crystal	symmetry	case	functional	remark	result	experimental value
Bi2ScNaO6	R3, no. 146	-1.5% (0001) biaxial strain	r²SCAN+D3(BJ)	doubtful	mean electronic relative permittivity 5.688; long-wavelength refractive index (mean over directions) 2.385	-
TiAl2	P21/m	-	rVV10	-	density of states within about 0.2 eV of the Fermi level 0.745 states/eV per atom	-
TiMoPt6	P4/mmm	-	PET-OMat-S (machine-learned potential)	-	lowest optical phonon at the zone centre (negative if imaginary) 76.59 cm⁻¹	-
InNaRb2F6	I4/m, no. 87	-	BLYP+D3(BJ)	doubtful	energy of formation -3.0 eV/atom	-
AlPdF6	C2/m, no. 12	-	vdW-DF-cx	without LO-TO splitting	top optical phonon 646 cm-1	-
Ba2AgO2Br	R-3m	-	PET-OMAD-S (machine-learned potential)	-	volume 27 Å³/atom	-
InAl3P4	Cm, no. 8	-	B3LYP	-	calculated band gap 3.0 eV	-
β-gallium(III) oxide	-	10 GPa	hybrid DFT (HSE06)	-	calculated smallest direct gap 4.559 eV	Ga2O3 (β, C2/m) at ambient pressure: smallest direct gap 4.9 eV (ARPES)
NiAl2	Cmmm	-	DFT-PBEsol	without LO-TO splitting	top optical phonon 403 cm-1	-
Al3ZnFeMn	I4/mmm, no. 139	lattice parameters set to MnFeAgAl3 values	DFT-PBEsol	-	mean distance to the nearest neighbour 2.539 Å; mean distance from the Zn site to its 12 nearest neighbours 2.809 Å	-
Ga2CoSe4	I-42m, no. 121	+1.5% (001) biaxial strain	hybrid DFT (HSE06)	-	highest zone-centre vibration of the computed cell 288.9 cm⁻¹; largest spin moment on one atom 2.590 μB; energy relative to the unstrained cell 2.800 meV/atom; mean in-plane stress, positive in tension 1.184 GPa	-
Pt3S4O2	R3, no. 146	-	r²SCAN+rVV10	-	hole mass (harmonic mean over directions) 0.979 m_e; energy of mixing from PtO2 and PtS2 in the P-3m1 structure 62.55 meV/atom	-